{"compound": "reaction Mo((CH3)3CN)2(N(CH3)2)2* → Mo(CH3C(CH2)(CH3)N)((CH3)3CN)(N(CH3)2)2* + H* on Mo(110) precovered with 9.1 NH per nm²", "system": "1.75 nm² cell", "method": "harmonic transition-state theory on RPBE//rev-vdW-DF2", "remark": "the layer rearranges into a higher form than its reference, and a lower one may exist; getting through the layer probably has a higher barrier; may be too fast, as any rise to the separated fragments isn't counted", "log10 of the reactive sticking probability at 300 °C, assuming no blocking by the layer": -47.1}
{"compound": "reaction Ru(EtCp)2* → Ru(cyclo[C(CHCH3)CHCHCHCH])(EtCp)* + H* on Ru(0001) precovered with 3.8 NH per nm²", "system": "1.59 nm² cell", "method": "harmonic transition-state theory on optB88-vdW//rev-vdW-DF2", "remark": "the same calculation in rev-vdW-DF2 missed its lab check on clean surfaces' barriers; any barrier to entering the layer is left out; may be too fast, as any rise to the separated fragments isn't counted", "log10 of the reactive sticking probability at 300 °C, assuming no blocking by the layer": -1.5}